{"compound": "bare silicon (001) surface with a 2×1 reconstruction", "system": "band of the wag of GeH2 bonded to Ge (one mode per cell) at the reacting site after the step Ge2H6(g) → Ge2H5* + H* (at neighbouring atoms of two dimers in one row (bare Si and bare Si)), 2.4 nm² cell", "method": "DFT-PBEsol", "remark": "not checked against measurements; the product may have lower forms", "absolute IR intensity A per cell (E-field perpendicular to the surface) [km/mol]": 18}
{"compound": "amorphous SiO2 with 4.1 OH per nm²", "system": "band of the antisymmetric C-H stretch of CH3 bonded to C (2 modes per cell) at the reacting site after the step O-H* + Si(nPr)(OMe)3 → O-Si(nPr)(OMe)2* + MeOH, 1.5 nm² cell", "method": "DFT-PBEsol", "remark": "not checked against measurements; one small patch, and a learned potential made the glass; the product may have lower forms; rough, from few k-points", "infrared band strength per cell, summed over the two in-plane axes [km/mol]": 44}